Q: What does r²SCAN+U give for Pr3CoO6 [#36] (remark: 4f moments left out)?
A: The net magnetic moment μ is 0.40 μ_B/atom.

Task: estimate the DFT (r2SCAN) result for LiY2TlO [P4/mmm].
Answer: net magnetic moment μ 0.00 μ_B/atom

Q: What does optB86b-vdW give for Nd2BC [#12] (remark: 4f moments left out)?
A: The net magnetic moment μ is 0.00 μ_B/atom.

Q: What does DFT (r2SCAN) give for Fe4CoGa [P4/mmm]?
A: The net magnetic moment μ is 2.04 μ_B/atom.

Q: What does r²SCAN+rVV10 give for InAsTe [#62]?
A: The net magnetic moment μ is 0.00 μ_B/atom.

Q: What does DFT (r2SCAN) give for Au4Sb2O5 [#52]?
A: The net magnetic moment μ is 0.00 μ_B/atom.

Task: estimate the DFT (r2SCAN) result for Ca2Mg(BO3)2 [#12].
Answer: net magnetic moment μ 0.00 μ_B/atom

Q: What does DFT (r2SCAN) give for Rb2CrSe3 [#63]?
A: The net magnetic moment μ is 0.33 μ_B/atom.